Calculated properties

According to r²SCAN, BaAuFeF6 (C2) (remark: doubtful: two programs disagree under PBEsol) has an average volume per atom of 17 A^3/atom.